trigonal ordered Al0.25Ga0.75Te0.5Se0.25S0.25 [#156] by DFT (LDA) (remark: doubtful: it includes the strain energy of another functional's geometry) → energy of mixing from Ga4Te2SeS and Al4Te2SeS in the P3m1 structure 11.92 meV/atom
trigonal ordered Al0.5Ga0.5Te0.5Se0.25S0.25 [#156] by r²SCAN+rVV10 (remark: doubtful: it includes the strain energy of another functional's geometry) → energy of mixing from Ga4Te2SeS and Al4Te2SeS in the P3m1 structure 32.98 meV/atom